DFT results

CdPbHg2Zn2S6 in #1 / PET-OMAD-S+D3(BJ) (machine-learned potential) / atomic volume 20 A^3/atom
intermetallic SrMg7Al5 in #8, neutral Mg-on-Al antisite defect (MgAl) (12-fold site), 26-atom cell / rSCAN / mean density of states in a window of roughly ±0.4 eV centred on EF 0.362 states/eV per atom
BaNiGe in Cmce, (001) surface, 15.4 Å film / DFT-r2SCAN / mean nearest-neighbor separation 2.595 Å / vertical distance between the film's topmost and bottommost nuclei 14.10 Å / shortest nearest-neighbor distance 2.202 Å
intermetallic Y4Rh3Au in #123, neutral Y vacancy (VY) (8-fold site), 32-atom cell / r²SCAN+SOC / mean density of states in a window of roughly ±0.4 eV centred on EF 0.519 states/eV per atom
intermetallic Y3FeAg in #11 / DFT-r2SCAN / shortest nearest-neighbor distance 2.111 Å
Ag2InSe2S in Cc / PET-OMat-S (machine-learned potential) / atomic volume 27 A^3/atom
TiS3 in P21/m, Be substituting for S (site 3 of 3), 1 in 24 / DFT-r2SCAN (remark: doubtful: the moment doesn't fit the electron count, so bands are partly filled on this k-mesh) / total spin magnetic moment of the cell 0.818 μB / maximum local spin moment 0.293 μB
GeSb2Te4 in #160, substitutional Fe on the Sb site (FeSb) (site 2 of 2), 1 in 8 / r²SCAN+rVV10 (remark: doubtful: the moment doesn't fit the electron count, so bands are partly filled on this k-mesh) / total spin magnetic moment of the cell 3.899 μB / maximum local spin moment 3.447 μB
zirconium titanium nitride (ZrTi2N) in #65, substitutional Hf on the Ti site (HfTi), 1 in 18 / DFT-r2SCAN / mean density of states in a window of roughly ±0.4 eV centred on EF 0.549 states/eV per atom
intermetallic Co5Pd2Ni in #160, substitutional Cu on the Co site (CuCo) (site 4 of 5), 20% Cu / MS-B86bl / mean density of states in a window of roughly ±0.4 eV centred on EF 0.884 states/eV per atom / spin polarisation near the Fermi level -63.00 % / total spin magnetic moment of the cell 8.463 μB / maximum local spin moment 1.943 μB
AlB2-type TaB2, substitutional P on the B site (PB), 1 in 16 / DFT-r2SCAN / length of lattice vector a 3.122 Å / c-axis length 3.366 Å / average of the 3 shortest interatomic distances from the doping site 1.911 Å / atomic volume change ΔΩ/Ω0 3.898 %
intermetallic Sc3PdGa5 in #189, substitutional Pb on the Ga site (PbGa) (12-fold site), 10% Pb / DFT-r2SCAN / mean density of states in a window of roughly ±0.4 eV centred on EF 0.332 states/eV per atom
Sn2PtS2Se4 in #156, substitutional Bi on the S site (BiS) (next to 3 Pt), 1 in 8 / r²SCAN+rVV10 / length of lattice vector a 3.770 Å / c-axis length 17.34 Å / average of the 3 shortest interatomic distances from the doping site 2.738 Å / atomic volume change ΔΩ/Ω0 0.726 %
TaNbW6 in Imm2 / r²SCAN+SOC / mean density of states in a window of roughly ±0.2 eV centred on EF 0.340 states/eV per atom
intermetallic FeCo2Ni2(10-11) in #166, 6.4 Å film / DFT-PBEsol / γ_surf 2.8 J/m2
intermetallic SrRh2Sn2 in #67, substitutional Sb on the Sn site (SbSn) (5-fold site), 1 in 12 / DFT-HSE06 / mean density of states in a window of roughly ±0.4 eV centred on EF 0.470 states/eV per atom
Au4In3Sn2Sb in P3m1, neutral Au-on-In antisite (site 1 of 3), 30-atom cell, from the pure elements / r²SCAN-L (remark: doubtful: it includes the strain energy of another functional's geometry) / E_f 0.4 eV
intermetallic TaMoFe4 in #164 / EAM (force field) / atomic volume 13 A^3/atom
dolomite-type CaB2SnO6, neutral H interstitial (H_i), 40-atom cell / DFT-r2SCAN (remark: doubtful: the result may have an error that comes from the set-up or the analysis) / maximum local spin moment 0.135 μB
MnFe2F8 in I-42m, (101) surface, 8.7 Å film / DFT-r2SCAN (remark: not the ground state) / IP 7.6 eV
zirconium cobalt silicide (Zr2Co3Si4) in #64 / DFT-r2SCAN / atomic volume 13 A^3/atom
Heusler Co2MnGa in Fm-3m / WC / mean density of states in a window of roughly ±0.4 eV centred on EF 0.722 states/eV per atom / spin polarisation near the Fermi level 56.96 % / maximum local spin moment 2.641 μB; vs expt.: ordered moment = 3 μB (L21, for Mn)
Mg4Zn2S4TeSe in #8 / DFT-r2SCAN / effective mass of electrons 0.23 m_e
rubidium calcium zinc selenide (Rb2CaZn2Se4) in #12 / HISS / calculated E_gap 3.2 eV